formula & space group & functional & result \\
\hline
TiRuPtGa & I4̄m2 & r²SCAN & (ρλ)_max (worst transport axis) 98.9 ×10⁻¹⁶ Ω m² \\
Mn3Pd4Al & I4/mmm & r²SCAN & (ρλ)_max (worst transport axis) 18.3 ×10⁻¹⁶ Ω m²; transport spin polarisation 31 % \\
NbOsB & Pbam & r²SCAN & (ρλ)_max (worst transport axis) 58.7 ×10⁻¹⁶ Ω m² \\
Ba₃Pt₂Sn₃ & Cmcm & r²SCAN & (ρλ)_max (worst transport axis) 67.2 ×10⁻¹⁶ Ω m² \\